compound  space group  theory  average spacing between neighboring layers [angstrom]
monoclinic Bi₂InSbTe₆  Pm, no. 6  PBE+D3(BJ)  9.954
monoclinic HfZrS₄  C2/m, no. 12  PBE+D3(BJ)  5.743
monoclinic TiSn₃S₇Se  Cm, no. 8  r²SCAN+D3(BJ)  5.940
monoclinic W₃MoS₆Se₂  Cm, no. 8  PBE+D3(BJ)  6.120
monoclinic BiSc₃SeTe₅  Cm, no. 8  PBE+D3(BJ)  9.982
monoclinic VSn₂S₂Se₄  C2/m, no. 12  PBE+D3(BJ)  5.694
monoclinic BiSbS₃  C2/m, no. 12  PBE+D3(BJ)  8.807
Sb2GaP2As  Cm  PBE+D3(BJ)  9.644